{"compound": "Zn3AgBa2(102) slab", "space_group": "Fmmm", "method": "r²SCAN", "surface energy σ [J m-2]": 0.52}
{"compound": "GaNd3C3(100) slab", "space_group": "Pmma", "method": "r2SCAN+D4", "surface energy σ [J m-2]": 1.49}
{"compound": "NbSn8Pb7Te16(021) slab", "space_group": "Cm", "method": "r²SCAN", "surface energy σ [J m-2]": 0.23}
{"compound": "Al2Mn3Ge(151) slab", "space_group": "Cmmm", "method": "r²SCAN", "surface energy σ [J m-2]": 1.40}
{"compound": "Nb13Ti3(211) slab", "space_group": "Amm2", "method": "r²SCAN", "surface energy σ [J m-2]": 2.27}
{"compound": "Co3Sc2Ge5(010) slab", "space_group": "Cmc21", "system": "NSP calculation", "method": "r²SCAN", "surface energy σ [J m-2]": 1.05}
{"compound": "Mo2Ta(110) slab", "space_group": "I4/mmm", "method": "r²SCAN", "surface energy σ [J m-2]": 3.07}
{"compound": "CoUAs2(201) slab", "space_group": "P4/nmm", "method": "r²SCAN", "surface energy σ [J m-2]": 1.34}
{"compound": "Pt5InSi", "space_group": "P4/mmm", "system": "(113) surface", "method": "r²SCAN", "surface energy σ [J m-2]": 1.73}
{"compound": "Sn2Cu4Sr(100) slab", "space_group": "I4/mcm", "method": "r²SCAN", "surface energy σ [J m-2]": 0.90}
{"compound": "stannite CdCu2GeTe4(001) slab", "method": "r2SCAN+rVV10", "surface energy σ [J m-2]": 0.45}
{"compound": "Nd2MgSe4", "space_group": "Fd-3m", "system": "(310) surface", "method": "r2SCAN+rVV10", "surface energy σ [J m-2]": 0.68}